First-principles data

With rev-vdW-DF2, we obtain for adsorbed AlH(CH₃)Cl on Al/Ru-terminated RuAl(110) a d(Al–Cl) in the adsorbate of 2.26 Å and a d(Al–H) in the adsorbate of 1.92 Å.